Computed values

## a-SiO₂ with a surface OH coverage of 4.1 per nm², MoCl5 adsorbed on a full inhibitor layer of (tert-butyl)(dimethylamino)dimethylsilane (bound by SiMe2(tBu)(NMe2) + H* → SiC6H15* + C2H7N; 2.1 per nm²), less one molecule per cell,, 1.45 nm² surface unit cell
transition-state theory on optB88-vdW//r2SCAN+rVV10 results
remark: not checked against measurements; one patch of a glass that a learned potential made; the slab has a lower form; with estimated vibrations
Arrhenius desorption activation energy of the intact molecule at 400 °C: 0.93 eV
log10(k_des/s⁻¹) for molecular desorption at 250 °C: 8.8
log10(k_des/s⁻¹) for molecular desorption at 400 °C: 10.9
log10(k_des/s⁻¹) for molecular desorption at 550 °C: 12.1

## pristine Cu(111), (cyclopentadienyl)tris(dimethylamido)hafnium adsorbed on a full inhibitor layer of methanethiol (bound by MeSH → CH3S* + ½ H2; 6.1 per nm²), less one molecule per cell,, 1.48 nm² surface unit cell
transition-state theory on rev-vdW-DF2//r2SCAN+rVV10 results
remark: not checked against measurements; with estimated vibrations
Arrhenius desorption activation energy of the intact molecule at 250 °C: 0.65 eV
log10(k_des/s⁻¹) for molecular desorption at 150 °C: 11.3
log10(k_des/s⁻¹) for molecular desorption at 250 °C: 12.8

## a-HfO₂ with a surface OH coverage of 6.7 per nm², tetrakis(tert-butoxo)hafnium adsorbed on a full inhibitor layer of acetylacetone (enol) (bound by Hacac + OH* → C5H7O2* + H2O; 3.3 per nm²), less one molecule per cell,, 1.19 nm² surface unit cell
transition-state theory on r2SCAN+rVV10 results
remark: not checked against measurements; crowded by its periodic images; one patch of a glass that a learned potential made; with estimated vibrations
Arrhenius desorption activation energy of the intact molecule at 250 °C: 0.81 eV
log10 of the prefactor of molecular desorption in s⁻¹ at 250 °C: 20.8
log10(k_des/s⁻¹) for molecular desorption at 150 °C: 11.2
log10(k_des/s⁻¹) for molecular desorption at 250 °C: 13.0

## non-crystalline Si₃N₄ with 4.3 surface NH₂ and 4.3 surface NH per square nanometer, H2O adsorbed on a full inhibitor layer of HCOOH (bound by HCOOH + NH2* → CHO2* + NH3; 4.3 per nm²), 1.16 nm² surface unit cell
transition-state theory on optB88-vdW//r2SCAN+rVV10 results
remark: r2SCAN+rVV10 missed its lab check on layers' densities and losses; one patch of a glass that a learned potential made; the slab has a lower form
Arrhenius desorption activation energy of the intact molecule at 250 °C: 0.39 eV
log10(k_des/s⁻¹) for molecular desorption at 150 °C: 10.9
log10(k_des/s⁻¹) for molecular desorption at 250 °C: 11.8
log10(k_des/s⁻¹) for molecular desorption at 350 °C: 12.4
log10(k_des/s⁻¹) for molecular desorption at 450 °C: 12.8

## a-Al₂O₃ with a surface OH coverage of 7.2 per nm², SiH3Cl adsorbed, 1.11 nm² surface unit cell
transition-state theory on rev-vdW-DF2//r2SCAN+rVV10 results
remark: not checked against measurements; includes a surface proton's move; one patch of a glass that a learned potential made; the slab has a lower form
Arrhenius desorption activation energy of the intact molecule at 250 °C: 0.76 eV
log10(k_des/s⁻¹) for molecular desorption at 150 °C: 7.9
log10(k_des/s⁻¹) for molecular desorption at 250 °C: 9.7
log10(k_des/s⁻¹) for molecular desorption at 350 °C: 10.9
log10(k_des/s⁻¹) for molecular desorption at 450 °C: 11.7

## pristine W(110), RuO4 adsorbed, 1.13 nm² surface unit cell
transition-state theory on rev-vdW-DF2//r2SCAN+rVV10 results
remark: this method missed its lab check on desorption; a lower, reacted state exists
Arrhenius desorption activation energy of the intact molecule at 250 °C: 8.59 eV
log10(k_des/s⁻¹) for molecular desorption at 150 °C: -84.5
log10(k_des/s⁻¹) for molecular desorption at 250 °C: -64.9
log10(k_des/s⁻¹) for molecular desorption at 350 °C: -51.6
log10(k_des/s⁻¹) for molecular desorption at 450 °C: -42.1

## pristine Ru(0001), phenylphosphonic acid adsorbed, 1.01 nm² surface unit cell
transition-state theory on rev-vdW-DF2//r2SCAN+rVV10 results
remark: this method missed its lab check on desorption
Arrhenius desorption activation energy of the intact molecule at 250 °C: 3.34 eV
log10(k_des/s⁻¹) for molecular desorption at 150 °C: -20.4
log10(k_des/s⁻¹) for molecular desorption at 250 °C: -12.7
log10(k_des/s⁻¹) for molecular desorption at 350 °C: -7.6
log10(k_des/s⁻¹) for molecular desorption at 450 °C: -3.9

## pristine Mo(110), MoCl5 adsorbed on a full inhibitor layer of acetone (bound by acetone → C3H5O* + ½ H2; 4.6 per nm²), 1.54 nm² surface unit cell
transition-state theory on optB88-vdW//r2SCAN+rVV10 results
remark: not checked against measurements; each molecule is taken to wait as the bound ion; the adsorbed precursor is ionized, so this holds only at about one per cell; with estimated vibrations
Arrhenius desorption activation energy of the intact molecule at 400 °C: 1.53 eV
log10(k_des/s⁻¹) for molecular desorption at 250 °C: 2.1
log10(k_des/s⁻¹) for molecular desorption at 400 °C: 5.4
log10(k_des/s⁻¹) for molecular desorption at 550 °C: 7.5

## clean (100)-oriented TiN surface, methoxo(methyl)bis(methylcyclopentadienyl)hafnium adsorbed, 1.16 nm² surface unit cell
transition-state theory on r2SCAN+rVV10 results
remark: not checked against measurements
Arrhenius desorption activation energy of the intact molecule at 250 °C: 1.32 eV
log10 of the prefactor of molecular desorption in s⁻¹ at 250 °C: 20.5
log10(k_des/s⁻¹) for molecular desorption at 150 °C: 4.7
log10(k_des/s⁻¹) for molecular desorption at 250 °C: 7.7
log10(k_des/s⁻¹) for molecular desorption at 350 °C: 9.8
log10(k_des/s⁻¹) for molecular desorption at 450 °C: 11.2